Computed values

crystal & space group & system & method & bulk modulus K [GPa] \\
\hline
tetragonal SrMg$_{4}$Ge$_{3}$ (strontium magnesium germanide) & P4/mmm & - & r2SCAN & 54 \\
tetragonal Ti$_{4}$TaC$_{4}$ (titanium tantalum carbide) & I4/m & - & r2SCAN & 227 \\
orthorhombic Ca$_{3}$Mo$_{2}$O$_{7}$ (calcium molybdenum oxide) & Cmc2$_{1}$ & - & r2SCAN & 157 \\
tetragonal Ca$_{5}$Sn$_{3}$H (calcium tin hydride) & I4/mcm & - & r2SCAN & 40 \\
tetragonal PrPd₄Sb₂ & P4₂/mnm & - & r2SCAN & 123 \\
triclinic Pd$_{13}$Te$_{2}$ (palladium telluride) & P$\bar{1}$ & - & r2SCAN & 159 \\
orthorhombic Hf$_{5}$TaFe$_{6}$ intermetallic & Cmmm & - & r2SCAN & 167 \\
tetragonal Ti$_{5}$Te$_{4}$ (titanium telluride) & I4/m & - & r2SCAN & 41 \\
monoclinic Cr$_{2}$F$_{5}$ (chromium fluoride) & C2/c & - & r2SCAN+U+rVV10 & 54 \\
tetragonal Sc$_{5}$BS$_{4}$ & I4/m & - & r2SCAN & 102 \\
Sc3NbPd12 & Im-3m & - & r2SCAN & 174 \\
orthorhombic ZrNbB$_{3}$ (zirconium niobium boride) & Cmcm & - & r2SCAN & 257 \\
BiNi2BP2O10 & P21/m & - & r2SCAN+U & 121 \\
In3Se4 & R-3m & - & r2SCAN & 29 \\
orthorhombic CaPtAl intermetallic & Pnma & - & r2SCAN & 90 \\
Sc4Se3S & Cmmm & - & r2SCAN & 91 \\
cubic PbSe$_{2}$ (lead selenide) & Fd$\bar{3}$m & - & r2SCAN & 25 \\
tetragonal Cu$_{2}$InAlSe$_{4}$ (copper indium aluminum selenide) & I$\bar{4}$ & - & r2SCAN+rVV10 & 69 \\
tetragonal In$_{5}$Bi$_{3}$ intermetallic & I4/mcm & spin-unpolarized & r2SCAN+rVV10 & 48 \\
Nb3Mo3Al2 & Pmm2 & - & r2SCAN & 198 \\
K2SbO2(PO4) & Pnma & - & r2SCAN & 46 \\
orthorhombic Cd$_{2}$ZnS$_{3}$ (cadmium zinc sulfide) & Cmc2$_{1}$ & - & r2SCAN & 66 \\
cubic Ni$_{7}$Be intermetallic & Fm$\bar{3}$m & - & r2SCAN & 212 \\
orthorhombic CuCdSeI & Pna2$_{1}$ & - & r2SCAN+rVV10 & 43 \\